Computed values

monoclinic Sr$_{2}$CmNbO$_{6}$ (P2$_{1}$/c, No. 14) was studied in r²SCAN, where its electron DOS effective mass equals 1.1 mₑ, its effective density of states for electrons at T = 300 K equals 2.9e+19 per cm³, its energy distance to the next-lowest conduction band with the same spin orientation equals 0.08 eV, its hole mass equals 9.9 mₑ, its hole DOS mass m$_{dh}$ equals 8.0 mₑ and its effective density of states in the valence band at 300 K equals 5.6e+20 per cm³.
orthorhombic ZnZrTe$_{2}$ (Amm2, No. 38) was studied in r²SCAN, where its G equals 33.9 GPa, its Young's modulus (Y) equals 85.6 GPa, its lateral contraction ratio ν equals 0.26, its crystallographic density D$_{x}$ equals 7.13 g/cm³, its bulk modulus B equals 52.9 GPa and its universal elastic anisotropy (A$_{U}$) equals 3.3.
NiC2N4H2 (Pnnm) was studied in r2SCAN shifted to the HSE06 gap, where its n$_{∞}$ equals 1.88, its electronic dielectric constant equals 3.53, its 589 nm refractive index equals 1.92, its long-wavelength birefringence equals 0.430, its birefringence at a wavelength of 589 nm equals 0.455 and its Abbe value equals 28.
trigonal Hf$_{6}$CO (P-31c, No. 163) was studied in r²SCAN, where its G equals 84.1 GPa, its Young's modulus (Y) equals 213 GPa, its lateral contraction ratio ν equals 0.27, its crystallographic density D$_{x}$ equals 12.9 g/cm³, its bulk modulus B equals 151 GPa and its universal elastic anisotropy (A$_{U}$) equals 0.03.